Calculated properties

Calculations on gaseous Mg(SH) (name: (sulfanyl)magnesium) with binary-encounter-Bethe (BEB) theory on G0W0 levels//ωB97X-D3(BJ) (remark: not checked against measurements) yield a total electron-impact ionization cross section at 8 eV of 0.127 Å², a total electron-impact ionization cross section at 10 eV of 0.833 Å², a total electron-impact ionization cross section at 12 eV of 2.00 Å², a total electron-impact ionization cross section at 15 eV of 3.67 Å², a total electron-impact ionization cross section at 20 eV of 5.69 Å² and a total electron-impact ionization cross section at 30 eV of 7.72 Å².

With r2SCAN, we obtain for hexagonal GaN (P63mc) with Pb substituting for 2.78% of the Ga atoms (1.2×10²¹ cm⁻³) (non-SOC calculation, ordered array of neutral impurities, host at its undoped r2SCAN lattice constants) (remark: not checked against measurements; its carriers are neither clearly free nor bound) a supercell magnetic moment per dopant atom of 0.94 Bohr magnetons, a local spin moment m_Pb of 0.19 Bohr magnetons and a spin magnetic moment on the atoms coordinating Pb of 0.56 Bohr magnetons.

With RPBE//rev-vdW-DF2, we obtain for the reaction CHOH* → COH* + H* on Al-terminated NiAl(100) a transition-state energy relative to the adsorbed reactant of 1.28 eV.

With r2SCAN molecular dynamics, we obtain for the recoil ejection of SiF2(OH) from the surface of reconstructed amorphous SiO2 with OH, plus 4.1 HF per nm² (one run with SiF2(OH) recoiling as a unit at an initial 15.33 eV along the outward normal, bound to the surface by 1 Si–O bond, its Si starting 2.76 Å below the uppermost atom, 1.45 nm² supercell at 0 K) (remark: a learned potential made the glass) a normal kinetic energy of SiF2(OH) at 131.8 fs of 0.26 eV, a normal kinetic energy of SiF2(OH) at 200.8 fs of 0.21 eV, a normal kinetic energy of SiF2(OH) at 271.3 fs of 0.21 eV, a normal kinetic energy of SiF2(OH) at 343.3 fs of 0.20 eV, a normal kinetic energy of SiF2(OH) at 418.3 fs of 0.18 eV and a normal kinetic energy of SiF2(OH) at 494.8 fs of 0.17 eV.

Calculations on wurtzite-structure Zn0.67Mg0.33O with 12.5% cation-site occupancy by aluminum and 6.25% charge-compensating metal-site vacancies (unstressed, one Zn23Mg16Al6O48 SQS, uniform polarity inversion across the flat-layer hexagonal state) with r2SCAN+rVV10 (remark: not checked against measurements) yield a polarization reversal barrier of 23.7 meV per formula unit and an energy of the polarization-reversed state with respect to the starting state, for a fixed dopant arrangement of -1.6 meV per formula unit.

With PBEsol, we obtain for a single Al adatom on Rh(111) under 3% of biaxial compression (remark: not checked against measurements) a hopping barrier along the easiest diffusion direction of 0.157 eV.

With rev-vdW-DF2, we obtain for SiI2 adsorbed on Si-terminated HfSi(210) (axes b < c < a) a vibrational zero-point energy change accompanying adsorption of 0.02 eV, a q_Bader(ads) of -0.66 e, an adsorption-induced work function change at a coverage of one adsorbate per 1.07 nm² of 0.22 eV and a highest harmonic wavenumber of the adsorbate of 277 1/cm.

Calculations on the etch step (*Ge)GeF3 → *GeF + GeF2(g) (GeF2 leaving; once the site has reacted with 2 HF) on Ge(100)-(2×1):H with one H per dimer atom (simulation box with 1.28 nm² in-plane area) with HSE06-D3(BJ)//r2SCAN+rVV10 with a ωB97M-V cluster correction (remark: r2SCAN+rVV10 missed its lab check on desorption; may include the relief of strain in an etched pit) yield a ΔE_rxn (to separated products) of 1.00 eV.

With transition-state theory on PBEsol with r2SCAN+rVV10's prefactor, we obtain for a single Ti adatom on Ag(111) under 3% of biaxial tension (remark: not checked against measurements; only a scale, as the barrier is under 3 kT) a hop frequency per pathway in the easiest direction at 25 °C of 6.6e+11 s⁻¹, a hop frequency per pathway in the easiest direction at 100 °C of 8.2e+11 s⁻¹, a hop frequency per pathway in the easiest direction at 250 °C of 1.1e+12 s⁻¹ and a hop frequency per pathway in the easiest direction at 400 °C of 1.2e+12 s⁻¹.

With r2SCAN, we obtain for La on Hf's site next to interstitial Li in monoclinic HfO2 in P21/c (charge 0) a QTAIM charge of a single O atom 2.9 Å away from the defect centre of -1.34 e, a QTAIM charge of a single O atom 3.1 Å away from the defect centre of -1.35 e, an O Bader charge (mean of 2 atoms, 3.3 Å from defect centre) of -1.33 e, a QTAIM charge of a single O atom 3.5 Å away from the defect centre of -1.39 e, a QTAIM charge of a single O atom 3.6 Å away from the defect centre of -1.29 e and a QTAIM charge of a single O atom 3.8 Å away from the defect centre of -1.35 e.

Calculations on Tm-doped, O-deficient tetragonal HfO2 (P42/nmc) with Tm on 6.25% of cation sites and compensating vacancies on 1.56% of O sites (fully relaxed Hf30Tm2O63 supercell, one special quasi-random structure) with HSE06 (remark: not checked against measurements; the tetragonal cell is distorted, and is tetragonal only on average) yield an average ion-clamped dielectric constant ε∞ of 4.39.

Calculations on the etch step (*N)2(*NH)SiF + HF(g) + H2O(g) → (*N)2SiF2···*NH2 + H2O(g) (HF adding across the Si-N back bond (to *NH), with H2O as the proton's relay; biaxially strained by -4%) on β-Si3N4(0001) surface with 6.0 NH2 groups and 6.0 NH groups per nm² (simulation box with 1.38 nm² in-plane area) with RPBE//r2SCAN+rVV10 (remark: not checked against measurements) yield a total binding energy of the two coadsorbed reactants relative to the free molecules and surface (negative if bound) of -0.62 eV.

With PBEsol on rescaled r2SCAN geometries, we obtain for a freestanding 5.05 nm (110) film of RhAl in Pm-3m, No. 221 (24-layer slab at 300 K, current in the [001] direction) (remark: not checked against measurements) a ballistic conductance per unit width of 31.5 G₀/nm, a conductance per unit cross-section in the ballistic limit of 0.484 ×10¹⁵ S/m², a ratio of ballistic conductance per cross-sectional area to that of the bulk of 1.00 and a σ/σ_bulk (same constant τ) of 0.874.

With HSE06-D3(BJ)//r2SCAN+rVV10 with a ωB97M-V cluster correction, we obtain for the reaction GeH3SiH3(g) → GeH3* + SiH3* (dissociative adsorption) at the two atoms of one dimer (bare Si and bare Si) on otherwise Cl-passivated Si(001)-(2 × 1) surface (simulation box cross-sectional area: 2.36 nm2) (remark: r2SCAN+rVV10 missed its lab check on barriers; a lower path may exist) an energy barrier relative to the adsorbed reactants of 1.02 eV, a transition state energy ETS referenced to the non-interacting reactants of 0.18 eV and an activation energy of the backward reaction of 2.93 eV.

With r2SCAN, we obtain for a regular Si-O bond near the interface of SiO2 on the polar faces of 4H-SiC (model 3) (0.2 Å into the amorphous SiO2 from interface 1, the Si face, (0001), of 4H-SiC against SiO2, total charge 0, reaction: Si-O + HF → Si-F + H-O) (remark: one path at one site in one model; only H's modes are counted, with one too many at the saddle; not checked against measurements) a ZPE correction to the forward barrier (H) of 0.013 eV, a ZPE correction to the forward barrier (D) of 0.010 eV, a ΔE_ZPE,rev (H) of 0.001 eV, a zero-point energy correction to the reverse barrier for deuterium of 0.000 eV, a ZPE correction to the reaction energy (H) of 0.013 eV and a ΔE_ZPE (reaction, D) of 0.009 eV.

With r2SCAN+rVV10//rev-vdW-DF2, we obtain for C2H5 adsorbed on Ir(111) precovered with 2.5 Me-amd per nm² (1.61 nm² cell, Me-amd: N,N'-dimethylacetamidinate) (remark: the same calculation in rev-vdW-DF2 missed its lab check on clean surfaces) an E_form using CH4 gas and H2 gas as references of 0.83 eV.

Calculations on Os on Zn's site in wurtzite ZnO in P63mc (charge +3, spin 1/2, about Cs symmetry, nucleus: O with 1 Os at 1.85 Å and 3 Zn at 2.12 to 2.19 Å, 1.85 Å from the atom with the most spin, mean of 2 alike) with r2SCAN on HSE06 geometries yield a ¹⁷O NQCC of 6.00 MHz and a Voronoi atomic spin population ρ of 0.025 electrons.

With transition-state theory on RPBE//r2SCAN+rVV10, we obtain for the reaction AsH3(g) + Cl* → AsH2* + HCl(g) (exchange with a surface group; the molecule's H atom bonds to the surface group's Cl atom, and the rest of the molecule stays on the surface) at a surface Ga atom on otherwise clean A-face GaAs(111) in the 2×2 reconstruction (co-adsorbed H on an adjacent As, slab supercell with 1.66 nm² surface area per side) (remark: not checked against measurements) a log10 of the gas-surface reaction rate in s⁻¹ per free site at a reactant gas pressure of 1 Torr and 400 °C of -6.6, a log10 of the gas-surface reaction rate in s⁻¹ per free site at a reactant gas pressure of 1 Torr and 550 °C of -4.9 and a log10 of the gas-surface reaction rate in s⁻¹ per free site at a reactant gas pressure of 1 Torr and 700 °C of -3.7.

With r2SCAN, we obtain for an O atom (bonded to 2 In and 2 Ga; to 1 In and 2 Ga without the defect; 3.10 Å from the defect) at interstitial H (charge -1; as a hydroxyl; nearest metals In at 2.1 Å, In at 2.4 Å, In at 2.4 Å, In at 2.7 Å and In at 2.8 Å) in amorphous In-Ga oxide (In:Ga = 2:1) (remark: not checked against measurements; a learned potential made the glass; the structure isn't a minimum in HSE06; it may ionize in a larger cell; metals trap two of the electrons, and in HSE06 such forms are almost never as stable as charge +1; without the cell's charged background, about 0.2 eV higher per unit of positive charge; with the core hole its sign may differ) an initial-state O 1s core-level binding energy shift relative to the O average in the defect-free film of -0.10 eV and an initial-state ΔBE(O 1s) vs. the same atom without the defect of -0.02 eV.

Calculations on thermal ALD of Co on Co(0001) using Co(Me-amd)2 followed by O2 and then CH3OH (doses: 10 Pa for 2 s then 100 Pa for 10 s then 100 Pa for 10 s, with 5 s purges, Me-amd: N,N'-dimethylacetamidinate) with a mean-field microkinetic model on optB88-vdW//rev-vdW-DF2 (worse than guessing on published processes) (remark: this model missed its lab check; the model has no sink for the precursor's carbon, so any that stays limits growth; saturation is unsure, as dense layers rebuild the surface; no growth of Co, with solid Co3O4 favoured; that may be false, as this functional puts deposition too far uphill) yield a net growth per cycle (GPC) of Co at 100 °C of 0.00 atoms/nm² and a net growth per cycle (GPC) of Co at 200 °C of 0.00 atoms/nm².

With r2SCAN, we obtain for a Zn atom (bonded to 4 O; 3.90 Å from the defect) at interstitial H (charge +1; as a hydroxyl; nearest metals Ga at 2.4 Å, Zn at 2.6 Å, Zn at 2.6 Å, Ga at 2.8 Å and Zn at 3.1 Å) in amorphous InGaZnO_x (In/Ga/Zn molar ratio 1/3/6) (remark: not checked against measurements; a learned potential made the glass; without the cell's charged background, about 0.2 eV higher per unit of positive charge; with the core hole its sign may differ) an initial-state Zn 1s core-level binding energy shift relative to the Zn average in the defect-free film of 0.21 eV and an initial-state ΔBE(Zn 1s) vs. the same atom without the defect of 0.04 eV.

With ωB97M-V//ωB97X-D3(BJ), we obtain for the protolytic elimination of HBr from MoO2(CH3O)Br + CH3OH to form MoO2(CH3O)2 in the gas phase an Eckart tunneling correction factor for the highest transition state at 100 °C of 1.3, an Eckart tunneling correction factor for the highest transition state at 200 °C of 1.2, an Eckart tunneling correction factor for the highest transition state at 300 °C of 1.1 and an Eckart tunneling correction factor for the highest transition state at 400 °C of 1.1.

Calculations on an N atom (in C12H29N3Ta; bonded to 2 C and Ta; one of 2 alike) of the adsorbed product of the step O-H* + Ta(NtBu)(NEt2)3 → O-Ta(NtBu)(NEt2)2* + HNEt2 on hydroxylated α-Al2O3(0001) (15.3 bridging OH/nm²) (coverage 0.73 × 10¹⁴ cm⁻²) with PBEsol ΔSCF on r2SCAN+rVV10 geometries (remark: its lab check passed, but had no case like this; the product may have lower forms) yield a N 1s binding energy (referenced to the vacuum level of the adsorbate-free surface, calibrated to one measured line) of 401.59 eV.

Calculations on an O atom (bonded to 2 In and 1 Ga; 2.96 Å from the defect) (the lower in coupling of 2 such) at interstitial H (charge -1; as H on metal; nearest metals In at 1.8 Å, In at 2.0 Å, Ga at 3.1 Å, Ga at 3.5 Å and Ga at 3.7 Å) in amorphous In-Ga oxide (In:Ga = 1:1) with LAK on r2SCAN geometries (remark: such values missed their lab check; a learned potential made the glass; usually not the lowest form at this charge; the sign means little, as η is near 1) yield a ¹⁷O quadrupole coupling constant (C_Q) of -2.68 MHz.

With r2SCAN ΔSCF on r2SCAN+rVV10 geometries, we obtain for a C atom (in C2H3O2; bonded to 3 H and C) of reacted acetic acid (split into C2H3O2 (on Sn) and H (on O)) on bare rutile SnO2(110) (coverage 0.78 per nm²) (remark: its lab check passed, but had no case like this; other products may be lower) a C 1s binding energy (referenced to the vacuum level of the adsorbate-free surface, calibrated to one measured line) of 291.47 eV.

With DD-RSH-CAM, we obtain for a Bi-for-Ga substitution in Ga7AlAs8 in F-43m, No. 216 (ordered compound, not a random alloy, Wyckoff site 4a, 4 × As at d_avg = 2.46 Å) a zero-phonon line (ZPL) for hole capture at q = 0 of 0.93 eV.

With PBEsol on rescaled r2SCAN geometries, we obtain for the Ru-F complex (substitutional Ru and off-center substitutional F on two Mo sites) in Mo in Im-3m, No. 229 (separated by 3.75 Å, their lattice sites by 4.46 Å, 2 host atoms adjacent to both, 5 Mo around F, 108-site supercell) (remark: the same calculation in r2SCAN missed its lab check on indium's pairs in Cu and Ag; may include binding to the vacancy beside F) an Eb (positive if bound) of 0.059 eV.

Calculations on a pair made of a B-for-Ge substitution and a vacant Ge site in zinc-blende SiGe (atomically ordered alloy, net magnetization 0 μB/cell (q = -1), 1 μB/cell (q = -2), metastable structure at q = -1) with DD-r2SCAN (remark: the same atoms are lower as another defect; the spin is unsure; the pair isn't bound at some charges; such values missed their lab check) yield an Eem^vert (e⁻ capture, initial q = -1) of 0.35 eV, an optical ionization energy (vertical) for electron detrapping from charge -2 of 0.67 eV, a vertical emission energy for radiative capture of a hole by the defect in charge state -2 of 0.43 eV and a vertical hole photoionization energy of the defect in charge state -1 of 0.74 eV.

Calculations on gaseous B(vinyl) (name: vinylboron) with binary-encounter-Bethe (BEB) theory on G0W0 levels//ωB97X-D3(BJ) (remark: not checked against measurements) yield a total electron-impact ionization cross section at 10 eV of 0.248 Å², a total electron-impact ionization cross section at 12 eV of 0.691 Å², a total electron-impact ionization cross section at 15 eV of 1.56 Å², a total electron-impact ionization cross section at 20 eV of 3.10 Å², a total electron-impact ionization cross section at 30 eV of 5.35 Å² and a total electron-impact ionization cross section at 50 eV of 7.02 Å².

With ωB97X-D3(BJ), we obtain for the product complex of the gas-phase ligand exchange Ti(CH3)Cl3 + Al(N(CH3)2)3 → Ti(N(CH3)2)Cl3 + Al(N(CH3)2)2(CH3) (singlet) a Ti–C distance (bond broken in the reaction) of 4.05 Å, a Mayer bond order of the Ti–C bond broken in the reaction of 0.00, an Al–N distance (bond broken in the reaction) of 3.68 Å, a Mayer bond order of the Al–N bond broken in the reaction of 0.00, a titanium–nitrogen distance for the bond that the reaction forms of 1.82 Å and a Mayer bond order for the titanium–nitrogen bond established in the course of the reaction of 1.30.

With r2SCAN, we obtain for the (10-11) surface of TaN in P-62m (ε-phase structure, 17.1 Å slab, relaxed in the 1×1 cell, cut between atomic planes 0.53 Å apart, with N outermost on both sides, for the Ta atom 1.21 Å below the outermost atom) (remark: r2SCAN probably overstates the clean faces' magnetism) an out-of-plane displacement Δz from the bulk site (positive outward) of 0.05 Å, a magnitude of the lateral shift from the unrelaxed bulk position of 0.08 Å, a Bader charge of 1.67 e and a d_min(Ta-N) of 2.08 Å.

With transition-state theory on PBEsol, we obtain for one ruthenium adatom on a 1×1 commensurate rhodium overlayer two atomic layers thick on Cu(111) (remark: not checked against measurements; a lower site may have been missed; the adatom is metastable, as it's lower once it enters or rearranges the surface; the adatom is partly embedded, or the surface buckles under it; probably depends on the cell's size; functionals disagree on its spin; the added element's arrangement is assumed; the prefactor is assumed, and may be tenfold off) a hop frequency per pathway in the easiest direction at 25 °C of 2.4e+07 s⁻¹, a hop frequency per pathway in the easiest direction at 100 °C of 3.7e+08 s⁻¹, a hop frequency per pathway in the easiest direction at 250 °C of 9e+09 s⁻¹ and a hop frequency per pathway in the easiest direction at 400 °C of 5.6e+10 s⁻¹.